DFT results

With a calculation of effective masses (r2SCAN on HSE06's structure, without spin-orbit coupling), we obtain for sphalerite zinc telluride a DOS effective mass of electrons m_de of 0.11 m0, a hole density-of-states effective mass of 1.59 m0, a direction-averaged hole mass of 0.51 m0, a minimum CB to CB+1 separation ΔE_min around the CBM of 2.96 eV, a m*_e along the lightest axis of 0.12 m0 and a largest principal value of the conduction-band effective mass tensor of 0.12 m0. Experiment gives ZnTe (F-43m) a hole mass of 0.65 m_e (zincblende, 300 K) and an electron mass of 0.124 m_e.
Calculations on CuPt-ordered GaAlAs2 (No. 160) with a calculation of effective masses (r2SCAN on HSE06's structure, without spin-orbit coupling) yield a DOS effective mass of electrons m_de of 0.09 m0, a hole density-of-states effective mass of 1.33 m0, a direction-averaged hole mass of 0.44 m0, a minimum CB to CB+1 separation ΔE_min around the CBM of 1.10 eV, a m*_e along the lightest axis of 0.08 m0 and a largest principal value of the conduction-band effective mass tensor of 0.15 m0.
With a calculation of effective masses (r2SCAN on HSE06's structure, without spin-orbit coupling), we obtain for CsNbOBr4 (No. 5) a DOS effective mass of electrons m_de of 4.79 m0, a hole density-of-states effective mass of 6.26 m0, a direction-averaged hole mass of 4.94 m0, a minimum CB to CB+1 separation ΔE_min around the CBM of 1.03 eV, a m*_e along the lightest axis of 2.20 m0 and a largest principal value of the conduction-band effective mass tensor of 11.61 m0.
Calculations on La3InTe6 (No. 58) with r2SCAN+rVV10 yield a DOS effective mass of electrons m_de of 0.90 m0, a hole density-of-states effective mass of 1.58 m0, a minimum CB to CB+1 separation ΔE_min around the CBM of 0.00 eV, a m*_e along the lightest axis of 0.28 m0, a largest principal value of the conduction-band effective mass tensor of 4.15 m0 and an absolute CBM offset between spin channels of 0.00 eV.
With a calculation of effective masses (r2SCAN on HSE06's structure, without spin-orbit coupling), we obtain for Ga2AlN3 (Cmc21) a DOS effective mass of electrons m_de of 0.25 m0, a hole density-of-states effective mass of 2.37 m0, a direction-averaged hole mass of 1.62 m0, a minimum CB to CB+1 separation ΔE_min around the CBM of 2.27 eV, a m*_e along the lightest axis of 0.24 m0 and a largest principal value of the conduction-band effective mass tensor of 0.26 m0.
Calculations on Ga3AlN4 (No. 6) with a calculation of effective masses (r2SCAN on HSE06's structure, without spin-orbit coupling) yield a DOS effective mass of electrons m_de of 0.22 m0, a hole density-of-states effective mass of 1.95 m0, a direction-averaged hole mass of 1.58 m0, a minimum CB to CB+1 separation ΔE_min around the CBM of 2.30 eV, a m*_e along the lightest axis of 0.22 m0 and a largest principal value of the conduction-band effective mass tensor of 0.24 m0.
Calculations on Bi2InO4F (No. 12) with a calculation of effective masses (r2SCAN on HSE06's structure, without spin-orbit coupling) yield a DOS effective mass of electrons m_de of 0.90 m0, a hole density-of-states effective mass of 3.28 m0, a direction-averaged hole mass of 1.89 m0, a minimum CB to CB+1 separation ΔE_min around the CBM of 0.91 eV, a m*_e along the lightest axis of 0.38 m0 and a largest principal value of the conduction-band effective mass tensor of 1.19 m0.
Calculations on CaGe4O9 (No. 5) with r2SCAN yield a DOS effective mass of electrons m_de of 0.37 m0, a hole density-of-states effective mass of 18.53 m0, a minimum CB to CB+1 separation ΔE_min around the CBM of 2.75 eV, a m*_e along the lightest axis of 0.34 m0, a largest principal value of the conduction-band effective mass tensor of 0.40 m0 and an absolute CBM offset between spin channels of 0.00 eV.
With r2SCAN+rVV10, we obtain for Sr3InP3 (No. 62) a DOS effective mass of electrons m_de of 0.61 m0, a hole density-of-states effective mass of 0.83 m0, a minimum CB to CB+1 separation ΔE_min around the CBM of 0.00 eV, a m*_e along the lightest axis of 0.16 m0, a largest principal value of the conduction-band effective mass tensor of 2.17 m0 and an absolute CBM offset between spin channels of 0.00 eV.
With a calculation of effective masses (r2SCAN on HSE06's structure, without spin-orbit coupling), we obtain for GaAl3N4 (No. 6) a DOS effective mass of electrons m_de of 0.29 m0, a hole density-of-states effective mass of 2.66 m0, a direction-averaged hole mass of 1.68 m0, a minimum CB to CB+1 separation ΔE_min around the CBM of 1.93 eV, a m*_e along the lightest axis of 0.29 m0 and a largest principal value of the conduction-band effective mass tensor of 0.31 m0.
Calculations on Sn2Sb2Se5 (No. 164) with r2SCAN+rVV10 yield a DOS effective mass of electrons m_de of 0.24 m0, a hole density-of-states effective mass of 0.95 m0, a minimum CB to CB+1 separation ΔE_min around the CBM of 0.63 eV, a m*_e along the lightest axis of 0.17 m0, a largest principal value of the conduction-band effective mass tensor of 0.80 m0 and an absolute CBM offset between spin channels of 0.00 eV.
Calculations on In3Sb5O12 (No. 217) with r2SCAN yield a DOS effective mass of electrons m_de of 1.19 m0, a hole density-of-states effective mass of 10.23 m0, a minimum CB to CB+1 separation ΔE_min around the CBM of 0.79 eV, a m*_e along the lightest axis of 1.11 m0, a largest principal value of the conduction-band effective mass tensor of 1.11 m0 and an absolute CBM offset between spin channels of 0.00 eV.
With r2SCAN, we obtain for PbAs2O6 (No. 162) a DOS effective mass of electrons m_de of 0.38 m0, a hole density-of-states effective mass of 1.10 m0, a minimum CB to CB+1 separation ΔE_min around the CBM of 2.07 eV, a m*_e along the lightest axis of 0.37 m0, a largest principal value of the conduction-band effective mass tensor of 0.42 m0 and an absolute CBM offset between spin channels of 0.00 eV.
Calculations on rh-indium oxide with r2SCAN+rVV10 yield a DOS effective mass of electrons m_de of 0.19 m0, a hole density-of-states effective mass of 16.00 m0, a minimum CB to CB+1 separation ΔE_min around the CBM of 4.26 eV, a m*_e along the lightest axis of 0.20 m0, a largest principal value of the conduction-band effective mass tensor of 0.20 m0 and an absolute CBM offset between spin channels of 0.00 eV. Experimentally, In2O3 (cubic, Ia-3) has an electron mass of 0.3 m_e.
Calculations on calcium pyrovanadate (Ca2V2O7) (No. 2) with r2SCAN yield a DOS effective mass of electrons m_de of 25.62 m0, a hole density-of-states effective mass of 6.18 m0, a minimum CB to CB+1 separation ΔE_min around the CBM of 0.05 eV, a m*_e along the lightest axis of 49.25 m0, an absolute CBM offset between spin channels of 0.00 eV and an energy separation to the next conduction band at the CBM of 0.14 eV.
Calculations on Y2MoO3(SeO3)3 (P-1) with r2SCAN+rVV10 yield a DOS effective mass of electrons m_de of 9.23 m0, a hole density-of-states effective mass of 5.34 m0, a minimum CB to CB+1 separation ΔE_min around the CBM of 0.01 eV, a m*_e along the lightest axis of 3.99 m0, a largest principal value of the conduction-band effective mass tensor of 22.49 m0 and an absolute CBM offset between spin channels of 0.00 eV.
Calculations on InSbTe3 (No. 160) with r2SCAN+rVV10 yield a DOS effective mass of electrons m_de of 0.79 m0, a hole density-of-states effective mass of 1.28 m0, a minimum CB to CB+1 separation ΔE_min around the CBM of 1.75 eV, a m*_e along the lightest axis of 0.19 m0, a largest principal value of the conduction-band effective mass tensor of 0.22 m0 and an absolute CBM offset between spin channels of 0.00 eV.
With a calculation of effective masses (r2SCAN on HSE06's structure, without spin-orbit coupling), we obtain for Mg3Hg2Se5 (No. 119) a DOS effective mass of electrons m_de of 0.16 m0, a hole density-of-states effective mass of 2.72 m0, a direction-averaged hole mass of 0.89 m0, a minimum CB to CB+1 separation ΔE_min around the CBM of 1.94 eV, a m*_e along the lightest axis of 0.15 m0 and a largest principal value of the conduction-band effective mass tensor of 0.21 m0.
Calculations on CaWN3 (No. 12) with r2SCAN yield a DOS effective mass of electrons m_de of 1.75 m0, a hole density-of-states effective mass of 2.88 m0, a minimum CB to CB+1 separation ΔE_min around the CBM of 1.51 eV, a m*_e along the lightest axis of 0.61 m0, a largest principal value of the conduction-band effective mass tensor of 8.50 m0 and an absolute CBM offset between spin channels of 0.00 eV.
With a calculation of effective masses (r2SCAN on HSE06's structure, without spin-orbit coupling), we obtain for Mg3SeS2 (No. 164) a DOS effective mass of electrons m_de of 0.73 m0, a hole density-of-states effective mass of 2.84 m0, a direction-averaged hole mass of 1.09 m0, a minimum CB to CB+1 separation ΔE_min around the CBM of 1.52 eV, a m*_e along the lightest axis of 0.34 m0 and a largest principal value of the conduction-band effective mass tensor of 0.35 m0.
With r2SCAN, at 300 K, we obtain for DyAgTe2 (No. 113) a DOS effective mass of electrons m_de of 0.74 m0 and a hole density-of-states effective mass of 0.45 m0.
Calculations on PbSc2Se4 (No. 62) with r2SCAN+rVV10 yield a DOS effective mass of electrons m_de of 1.15 m0, a hole density-of-states effective mass of 1.12 m0, a minimum CB to CB+1 separation ΔE_min around the CBM of 0.00 eV, a m*_e along the lightest axis of 0.71 m0, a largest principal value of the conduction-band effective mass tensor of 1.05 m0 and an absolute CBM offset between spin channels of 0.00 eV.
Calculations on Rb2AlH2F3 (No. 65) with r2SCAN yield a DOS effective mass of electrons m_de of 1.52 m0, a hole density-of-states effective mass of 3.32 m0, a minimum CB to CB+1 separation ΔE_min around the CBM of 2.08 eV, a m*_e along the lightest axis of 1.00 m0, a largest principal value of the conduction-band effective mass tensor of 2.55 m0 and an absolute CBM offset between spin channels of 0.00 eV.
With r2SCAN+rVV10, we obtain for Li2TeCl6 (No. 162) a DOS effective mass of electrons m_de of 1.48 m0, a hole density-of-states effective mass of 1.86 m0, a minimum CB to CB+1 separation ΔE_min around the CBM of 0.17 eV, a m*_e along the lightest axis of 1.38 m0, a largest principal value of the conduction-band effective mass tensor of 2.53 m0 and an absolute CBM offset between spin channels of 0.00 eV.
Calculations on orthorhombic strontium stannate (No. 62) with r2SCAN yield a DOS effective mass of electrons m_de of 0.36 m0, a hole density-of-states effective mass of 3.76 m0, a minimum CB to CB+1 separation ΔE_min around the CBM of 2.88 eV, a m*_e along the lightest axis of 0.33 m0, a largest principal value of the conduction-band effective mass tensor of 0.40 m0 and an absolute CBM offset between spin channels of 0.00 eV.
With r2SCAN, without spin-orbit coupling, at 300 K, we obtain for PbTi2O6 (No. 12) a DOS effective mass of electrons m_de of 0.77 m0 and a hole density-of-states effective mass of 6.57 m0.